* Mg13Ag12Al4Ge16 (space group I-43m): DFT (PBEsol) modulus of rigidity 19 GPa, Young's modulus 52 GPa
* PaUTi (space group P-6m2): DFT (PBEsol) modulus of rigidity 104 GPa, Young's modulus 246 GPa
* Ba3Bi4O12 (space group P4/mmm): r2SCAN meta-GGA modulus of rigidity 67 GPa, Young's modulus 169 GPa
* ThCuPSe (space group P3m1): r2SCAN meta-GGA modulus of rigidity 36 GPa, Young's modulus 93 GPa